Computed values

1. tetragonal Ca5Ge3 in I4/mcm, no. 140: Meep, on r2SCAN wire grid polarizer contrast ratio at 193 nm 12.4 dB, wire-grid transmission for the passed polarisation at 193 nm 25 %
2. tetragonal MgCdZn2S4 in I-4, no. 82, carriers: electrons: PBEsol, with HSE06's band energies μn from full matrix elements, maximum over axes 340 cm² V⁻¹ s⁻¹, basal-plane electron mobility (tetragonal, trigonal or hexagonal crystal) 340 cm² V⁻¹ s⁻¹, μe ∥ c in a uniaxial crystal 330 cm² V⁻¹ s⁻¹, product of the electron mobility and the 3/2 power of the relative DOS effective mass 34 cm² V⁻¹ s⁻¹, electron momentum scattering time 43 fs, magnitude of the thermoelectric power α for electron doping of 10¹⁸ cm⁻³ within that model 250 μV/K
3. CaSc2Te4 in C2/m, temperature: 300, bands: hse06, carriers: holes, doping: 19: AMSET without the carriers' screening of phonons (r2SCAN's bands fitted to HSE06's, with spin-orbit coupling) p-type Seebeck coefficient S (10¹⁹ cm⁻³, 300 K, AMSET) 148 μV/K, peak thermoelectric power factor (PF) for holes calculated with AMSET at 300 K 3.0 μW/(cm K²), p-type PF_max (AMSET, best axis, 300 K) 4.5 μW/(cm K²), AMSET peak σS² along the most favorable axis divided by σS² along the least favorable axis at equal p-type doping and 300 K 4.0, ZT_max (p-type, T = 300 K, κph assumed) 0.08
4. YCu3Cr4O12 in Im-3: r2SCAN+U r2SCAN+U BTE phonon MFP at 50% thermal conductivity accumulation at 300 K 45.0 nm, four-phonon contribution to the total scattering rate of heat-carrying phonons at 300 K (BTE, r2SCAN+U) 6.8 %